Within DFT (LDA), the (11-20) surface of hexagonal Al2 Sr1 (space group P6/mmm, hexagonal) (slab thickness = 9.3 Å) is found to have a calculated energy gap of 0.00 eV.